[r²SCAN] L12 Al3Lu(111) under a thin melt-quenched Al2O3 layer, layer of 50 atoms per nm², mean of 2 samples, 120 Å² surface cell (remark: a learned potential made the layer): d_avg of Al–Al bonds between added and substrate atoms = 2.75 Å, average Al-O bonding distance, added atoms to substrate atoms = 1.89 Å, average Lu-Al bonding distance, added atoms to substrate atoms = 3.09 Å, average Lu-O bonding distance, added atoms to substrate atoms = 2.23 Å
[r²SCAN] D513 Ni2Al3(11-20) under a thin melt-quenched Al2O3 layer, surface cell of 135 Å², layer of 52 atoms/nm², ensemble average over 2 samples (remark: a learned potential made the layer): d_avg of Al–Al bonds between added and substrate atoms = 2.73 Å, average Al-O bonding distance, added atoms to substrate atoms = 1.88 Å, average Ni-Al bonding distance, added atoms to substrate atoms = 2.51 Å
[r²SCAN] thin melt-quenched Al2O3 liner on CsCl-type NiAl(110), surface cell of 93 Å², layer of 48 atoms/nm², ensemble average over 2 samples (remark: a learned potential made the layer): d_avg of Al–Al bonds between added and substrate atoms = 2.86 Å, average Al-O bonding distance, added atoms to substrate atoms = 1.86 Å, average Ni-Al bonding distance, added atoms to substrate atoms = 2.46 Å